DFT results

Calculations on Ta5Ge3 (space group I4/mcm) (at 300 K) with r²SCAN yield an upper cut-off frequency enclosing 50% of the integrated spectral thermal conductivity κ(ω) of 68 cm^-1 and an upper cut-off frequency enclosing 90% of the integrated spectral thermal conductivity κ(ω) of 165 cm^-1. With r²SCAN, we obtain for AgSeO4 (space group C2/c) (at 300 K) an upper cut-off frequency enclosing 50% of the integrated spectral thermal conductivity κ(ω) of 40 cm^-1 and an upper cut-off frequency enclosing 90% of the integrated spectral thermal conductivity κ(ω) of 159 cm^-1. With r²SCAN, we obtain for Lu3CuO6 (space group P-1) (at 600 K) an upper cut-off frequency enclosing 50% of the integrated spectral thermal conductivity κ(ω) of 45 cm^-1 and an upper cut-off frequency enclosing 90% of the integrated spectral thermal conductivity κ(ω) of 177 cm^-1. With r2SCAN+U, we obtain for AlCrF6 (space group R-3) (at 300 K) an upper cut-off frequency enclosing 50% of the integrated spectral thermal conductivity κ(ω) of 102 cm^-1 and an upper cut-off frequency enclosing 90% of the integrated spectral thermal conductivity κ(ω) of 297 cm^-1. With r2SCAN+U, we obtain for Mg5VO6 (space group #12) (600 K) an upper cut-off frequency enclosing 50% of the integrated spectral thermal conductivity κ(ω) of 146 cm^-1 and an upper cut-off frequency enclosing 90% of the integrated spectral thermal conductivity κ(ω) of 330 cm^-1. Calculations on Tb2Te4O11 (space group #15) (600 K) with r²SCAN yield an upper cut-off frequency enclosing 50% of the integrated spectral thermal conductivity κ(ω) of 40 cm^-1 and an upper cut-off frequency enclosing 90% of the integrated spectral thermal conductivity κ(ω) of 175 cm^-1. With r²SCAN, we obtain for Cu3V2O8 (space group P21/c) (at 300 K) an upper cut-off frequency enclosing 50% of the integrated spectral thermal conductivity κ(ω) of 61 cm^-1 and an upper cut-off frequency enclosing 90% of the integrated spectral thermal conductivity κ(ω) of 163 cm^-1. With r2SCAN+U, we obtain for cubic Cr3B7O13I boracite (300 K) an upper cut-off frequency enclosing 50% of the integrated spectral thermal conductivity κ(ω) of 73 cm^-1 and an upper cut-off frequency enclosing 90% of the integrated spectral thermal conductivity κ(ω) of 253 cm^-1. With r²SCAN, we obtain for Y4C3 (space group #220) (600 K) an upper cut-off frequency enclosing 50% of the integrated spectral thermal conductivity κ(ω) of 104 cm^-1 and an upper cut-off frequency enclosing 90% of the integrated spectral thermal conductivity κ(ω) of 226 cm^-1. With r2SCAN+U, we obtain for ScCrTeO6 (space group #163) (300 K) an upper cut-off frequency enclosing 50% of the integrated spectral thermal conductivity κ(ω) of 82 cm^-1 and an upper cut-off frequency enclosing 90% of the integrated spectral thermal conductivity κ(ω) of 206 cm^-1. With r²SCAN, we obtain for MnPd2 (space group Pnma) (at 600 K) an upper cut-off frequency enclosing 50% of the integrated spectral thermal conductivity κ(ω) of 71 cm^-1 and an upper cut-off frequency enclosing 90% of the integrated spectral thermal conductivity κ(ω) of 146 cm^-1. With r²SCAN, we obtain for Ti3SiC2 (space group #194) (300 K) an upper cut-off frequency enclosing 50% of the integrated spectral thermal conductivity κ(ω) of 94 cm^-1 and an upper cut-off frequency enclosing 90% of the integrated spectral thermal conductivity κ(ω) of 265 cm^-1. With r2SCAN+rVV10, we obtain for RbAgSe4 (space group #19) (300 K) an upper cut-off frequency enclosing 50% of the integrated spectral thermal conductivity κ(ω) of 21 cm^-1 and an upper cut-off frequency enclosing 90% of the integrated spectral thermal conductivity κ(ω) of 50 cm^-1. With r²SCAN, we obtain for Li3RhH4 (space group #63) (300 K) an upper cut-off frequency enclosing 50% of the integrated spectral thermal conductivity κ(ω) of 66 cm^-1 and an upper cut-off frequency enclosing 90% of the integrated spectral thermal conductivity κ(ω) of 231 cm^-1. With r²SCAN, we obtain for Ca2OTe (space group #129) (300 K) an upper cut-off frequency enclosing 50% of the integrated spectral thermal conductivity κ(ω) of 62 cm^-1 and an upper cut-off frequency enclosing 90% of the integrated spectral thermal conductivity κ(ω) of 243 cm^-1. With r2SCAN+rVV10, we obtain for BiS2 (space group #12) (300 K) an upper cut-off frequency enclosing 50% of the integrated spectral thermal conductivity κ(ω) of 30 cm^-1 and an upper cut-off frequency enclosing 90% of the integrated spectral thermal conductivity κ(ω) of 104 cm^-1. With r²SCAN, we obtain for LaBiO4 (space group P21/c) (at 300 K) an upper cut-off frequency enclosing 50% of the integrated spectral thermal conductivity κ(ω) of 49 cm^-1 and an upper cut-off frequency enclosing 90% of the integrated spectral thermal conductivity κ(ω) of 123 cm^-1. With r²SCAN, we obtain for Sm3NiGaS7 (space group P63) (at 600 K) an upper cut-off frequency enclosing 50% of the integrated spectral thermal conductivity κ(ω) of 35 cm^-1 and an upper cut-off frequency enclosing 90% of the integrated spectral thermal conductivity κ(ω) of 87 cm^-1. With r²SCAN, we obtain for Pr2SnS5 (space group #55) (300 K) an upper cut-off frequency enclosing 50% of the integrated spectral thermal conductivity κ(ω) of 61 cm^-1 and an upper cut-off frequency enclosing 90% of the integrated spectral thermal conductivity κ(ω) of 144 cm^-1. With r²SCAN, we obtain for YbBO3 (space group R-3c) (at 600 K) an upper cut-off frequency enclosing 50% of the integrated spectral thermal conductivity κ(ω) of 61 cm^-1 and an upper cut-off frequency enclosing 90% of the integrated spectral thermal conductivity κ(ω) of 173 cm^-1. With r²SCAN, we obtain for delta′-SrSiO3 (space group #14) (600 K) an upper cut-off frequency enclosing 50% of the integrated spectral thermal conductivity κ(ω) of 55 cm^-1 and an upper cut-off frequency enclosing 90% of the integrated spectral thermal conductivity κ(ω) of 210 cm^-1. Calculations on antifluorite K2Se (300 K) with r2SCAN+rVV10 yield an upper cut-off frequency enclosing 50% of the integrated spectral thermal conductivity κ(ω) of 53 cm^-1 and an upper cut-off frequency enclosing 90% of the integrated spectral thermal conductivity κ(ω) of 108 cm^-1. Calculations on YGaTeO6 (space group P-31c) (at 300 K) with r²SCAN yield an upper cut-off frequency enclosing 50% of the integrated spectral thermal conductivity κ(ω) of 72 cm^-1 and an upper cut-off frequency enclosing 90% of the integrated spectral thermal conductivity κ(ω) of 170 cm^-1. With r2SCAN+rVV10, we obtain for BaLaCuS3 (space group #62) (600 K) an upper cut-off frequency enclosing 50% of the integrated spectral thermal conductivity κ(ω) of 44 cm^-1 and an upper cut-off frequency enclosing 90% of the integrated spectral thermal conductivity κ(ω) of 111 cm^-1.